DFT results

PBEsol run on NbIr, slab model of the (001) surface, about 10 Å thick, with vanadium in place of the outermost niobium finished: mean distance to the nearest neighbour = 2.594 Å, height between the outermost atoms = 7.314 Å, distance from a replaced site to the nearest atom of the rest of the film = 2.505 Å
HSE06 run on La3CuO6 (P2/m, #10), (110) facet, slab thickness = 12.6 Å finished: mean distance to the nearest neighbour = 2.076 Å, distance between the film's outermost nuclei = 11.27 Å, shortest distance between two atoms = 1.820 Å
r²SCAN run on CdHg2SeTe2 (Cmc21), (100) surface, 13.5 Å film finished: mean distance to the nearest neighbour = 2.718 Å, distance between the film's outermost nuclei = 11.68 Å, shortest distance between two atoms = 2.668 Å
PBEsol run on Ir4CoAl5 (P4/mmm), (110) surface, 8.4 Å film finished: mean distance to the nearest neighbour = 2.507 Å, distance between the film's outermost nuclei = 6.593 Å, shortest distance between two atoms = 2.377 Å
PBEsol run on Ga3Al2Sb5 (C2, #5), (100) facet, slab thickness = 9.7 Å finished: mean distance to the nearest neighbour = 2.689 Å, distance between the film's outermost nuclei = 8.426 Å, shortest distance between two atoms = 2.646 Å
r²SCAN run on CsMoTeO6 (P312), (11-20) surface, 8.0 Å film finished: mean distance to the nearest neighbour = 1.989 Å, distance between the film's outermost nuclei = 8.334 Å, shortest distance between two atoms = 1.696 Å
r²SCAN+rVV10 run on WSeTe (Pmmn), sheet, 2 layers finished: mean distance to the nearest neighbour = 2.592 Å, height between the outermost atoms = 10.58 Å, mean spacing of the layers = 6.947 Å
PBEsol run on Ti3Sn, slab model of the (110) surface, about 10 Å thick, with silicon in place of the outermost tin finished: mean distance to the nearest neighbour = 2.615 Å, height between the outermost atoms = 7.814 Å, distance from a replaced site to the nearest atom of the rest of the film = 2.700 Å
r²SCAN run on Nb4Pt (Fmmm, #69), (100) facet, slab thickness = 6.9 Å finished: mean distance to the nearest neighbour = 2.705 Å, distance between the film's outermost nuclei = 5.326 Å, shortest distance between two atoms = 2.665 Å
r²SCAN run on Zr2N2Te (P6_3/mmc, #194), (11-20) facet, slab thickness = 5.5 Å finished: mean distance to the nearest neighbour = 2.251 Å, distance between the film's outermost nuclei = 6.200 Å, shortest distance between two atoms = 2.062 Å
PBEsol run on Zn2Ge3O8, slab model of the (100) surface, thickness t ≈ 10 Å (ordered-cell indices), Cd substitution at the outermost Zn sites finished: mean distance to the nearest neighbour = 1.896 Å, height between the outermost atoms = 8.465 Å, distance from a replaced site to the nearest atom of the rest of the film = 2.036 Å
r²SCAN run on Y3Pt2Ni (P4/mmm, #123), (101) facet, slab thickness = 13.0 Å finished: mean distance to the nearest neighbour = 2.770 Å, distance between the film's outermost nuclei = 12.32 Å, shortest distance between two atoms = 2.493 Å
PBEsol run on CrCo5 (Cm, #8), (010) facet, slab thickness = 6.2 Å (remark: doubtful) finished: mean distance to the nearest neighbour = 2.364 Å, distance between the film's outermost nuclei = 4.828 Å, shortest distance between two atoms = 2.293 Å
r²SCAN run on Sc5PS4 (Immm, #71), (010) facet, slab thickness = 10.3 Å finished: mean distance to the nearest neighbour = 2.531 Å, distance between the film's outermost nuclei = 8.113 Å, shortest distance between two atoms = 2.448 Å
HSE06 run on K2NiO2 (I4/mmm, #139), (110) facet, slab thickness = 11.1 Å finished: mean distance to the nearest neighbour = 2.093 Å, distance between the film's outermost nuclei = 8.434 Å, shortest distance between two atoms = 1.690 Å
r²SCAN run on Mg4La5Al (P4/mmm), (110) surface, 8.2 Å film finished: mean distance to the nearest neighbour = 3.305 Å, distance between the film's outermost nuclei = 5.630 Å, shortest distance between two atoms = 3.102 Å
HSE06+D3 run on SrMg2I6 (C2/m, #12), 2D form, 2 ML finished: mean distance to the nearest neighbour = 2.959 Å, height between the outermost atoms = 10.81 Å, mean spacing of the layers = 7.185 Å
r²SCAN run on AgIn5 (Cmmm), (010) surface, 13.1 Å film finished: mean distance to the nearest neighbour = 3.185 Å, distance between the film's outermost nuclei = 11.55 Å, shortest distance between two atoms = 3.169 Å
r²SCAN run on Ta3VW4 (P4/mmm, #123), (110) facet, slab thickness = 4.5 Å finished: mean distance to the nearest neighbour = 2.592 Å, distance between the film's outermost nuclei = 2.203 Å, shortest distance between two atoms = 2.463 Å
HSE06 run on caesium hexafluorotitanate (Fm-3m, #225), (110) facet, slab thickness = 12.7 Å finished: mean distance to the nearest neighbour = 2.148 Å, distance between the film's outermost nuclei = 12.06 Å, shortest distance between two atoms = 1.842 Å
r²SCAN run on PdNi2Au3Sn6 (P-3m1), (10-10) surface, 3.6 Å film finished: mean distance to the nearest neighbour = 2.596 Å, distance between the film's outermost nuclei = 2.171 Å, shortest distance between two atoms = 2.533 Å
r²SCAN run on RuNi4 (Immm, #71), (001) facet, slab thickness = 18.6 Å finished: mean distance to the nearest neighbour = 2.435 Å, distance between the film's outermost nuclei = 17.23 Å, shortest distance between two atoms = 2.391 Å
HSE06 run on Tl4InI5 (Immm), (010) surface, 10.3 Å film finished: mean distance to the nearest neighbour = 3.461 Å, distance between the film's outermost nuclei = 6.984 Å, shortest distance between two atoms = 3.415 Å
r²SCAN run on L21 VNi2Al, (110) facet, slab thickness = 6.1 Å finished: mean distance to the nearest neighbour = 2.415 Å, distance between the film's outermost nuclei = 4.157 Å, shortest distance between two atoms = 2.364 Å
r²SCAN run on CaCu2Al (P6_3/mmc, #194), (10-10) facet, slab thickness = 10.9 Å finished: mean distance to the nearest neighbour = 2.577 Å, distance between the film's outermost nuclei = 9.135 Å, shortest distance between two atoms = 2.458 Å
r²SCAN run on PdIn2 (I4/mcm, #140), (100) facet, slab thickness = 9.8 Å finished: mean distance to the nearest neighbour = 2.753 Å, distance between the film's outermost nuclei = 8.584 Å, shortest distance between two atoms = 2.744 Å
r²SCAN run on MnFe3 (P6_3/mmc, #194), (0001) facet, slab thickness = 3.9 Å finished: mean distance to the nearest neighbour = 2.465 Å, distance between the film's outermost nuclei = 2.880 Å, shortest distance between two atoms = 2.383 Å
HSE06 run on Mg2CdZnSe4 (I-42m, #121), (100) facet, slab thickness = 11.8 Å finished: mean distance to the nearest neighbour = 2.446 Å, distance between the film's outermost nuclei = 12.54 Å, shortest distance between two atoms = 2.293 Å
r²SCAN run on ZrNiCuSi2 (I-4m2, #119), (100) facet, slab thickness = 3.7 Å finished: mean distance to the nearest neighbour = 2.340 Å, distance between the film's outermost nuclei = 3.245 Å, shortest distance between two atoms = 2.196 Å
r²SCAN run on NbCoGe (Pnma, #62), (010) facet, slab thickness = 3.7 Å finished: mean distance to the nearest neighbour = 2.404 Å, distance between the film's outermost nuclei = 2.749 Å, shortest distance between two atoms = 2.396 Å
r²SCAN run on CaIrInGa2Al (Pmma, #51), (001) facet, slab thickness = 7.1 Å finished: mean distance to the nearest neighbour = 2.696 Å, distance between the film's outermost nuclei = 5.639 Å, shortest distance between two atoms = 2.445 Å
r²SCAN run on MoNiB2 (Pnma, #62), (001) facet, slab thickness = 8.9 Å finished: mean distance to the nearest neighbour = 1.982 Å, distance between the film's outermost nuclei = 7.906 Å, shortest distance between two atoms = 1.794 Å